Calculations on gaseous ScCl2(SMe)⁻ (doublet, anion of: dichloro(methanethiolato)scandium) with ωB97X-D3(BJ) yield a stockholder (Hirshfeld) charge on Sc of 0.18 e, a lowest Cl Hirshfeld atomic charge of -0.40 e, a max. Hirshfeld charge on one Cl atom of -0.39 e, a Hirshfeld charge on the methanethiolato ligand of -0.40 e, a Hirshfeld ρ_s(Sc) of 0.94 and a Hirshfeld spin population per Cl atom of 0.02.
Calculations on gaseous ScCl3(CO)⁺ (doublet, cation of: carbonyltrichloroscandium) with ωB97X-D3(BJ) yield a stockholder (Hirshfeld) charge on Sc of 0.71 e, a lowest Cl Hirshfeld atomic charge of -0.11 e, a max. Hirshfeld charge on one Cl atom of 0.06 e, a net Hirshfeld charge on coordinated CO of 0.29 e, a Hirshfeld ρ_s(Sc) of 0.00 and a lowest Hirshfeld spin population among the chlorine atoms of 0.00.
With ωB97X-D3(BJ), we obtain for gaseous Sc(NH2) (name: amidoscandium) a stockholder (Hirshfeld) charge on Sc of 0.22 e and a total Hirshfeld charge of the coordinated NH2 group of -0.22 e.
With ωB97X-D3(BJ), we obtain for gaseous ScHEt2 (name: diethylhydridoscandium) a stockholder (Hirshfeld) charge on Sc of 0.55 e, a partial charge (Hirshfeld) of the lone H on central Sc of -0.26 e and a charge per ethyl group (Hirshfeld) of -0.14 e.
Calculations on gaseous ScS⁻ (singlet, anion of: scandium monosulfide) with ωB97X-D3(BJ) yield a stockholder (Hirshfeld) charge on Sc of -0.32 e and a stockholder (Hirshfeld) charge on S of -0.68 e.